DFT results

MACE-MPA-0 (machine-learned potential) gives InAlS<sub>3</sub> (No. 161) an E<sub>form</sub> of -0.74 eV/atom.
MACE-MPA-0 (machine-learned potential) predicts that Mn<sub>3</sub>SeTe<sub>2</sub> (No. 164) has an E<sub>form</sub> of -0.19 eV/atom.
PET-MAD-S 1.6 (machine-learned potential) predicts that Ta<sub>4</sub>WC<sub>5</sub> (No. 166) has an E<sub>form</sub> of -0.54 eV/atom.
GGA-PBEsol gives ScInAlN<sub>3</sub> (No. 8) (Cm ordering, 29% unlike pairs) (remark: doubtful: it includes the strain energy of another functional's geometry) an E<sub>form</sub> of -1.08 eV/atom.